r2SCAN+rVV10 run on Ru(0001)-(1×1)-H with H in all fcc hollows, surface Ru atom (bonded to 2 H and 9 Ru, and to F of the adsorbate; level with the adsorbate-free surface's top heavy atom) beside reacted ClF3 (split into ClF2 (on Ru) and F (on Ru)), coverage 0.99 × 10¹⁴ cm⁻² (remark: other products may be lower) finished: length of the shortest ruthenium–hydrogen bond = 1.98 Å, length of the longest ruthenium–hydrogen bond = 2.04 Å, d_min(Ru–Ru) = 2.60 Å, longest Ru–Ru bond = 2.75 Å, Ru–F bond length to the adsorbate = 2.10 Å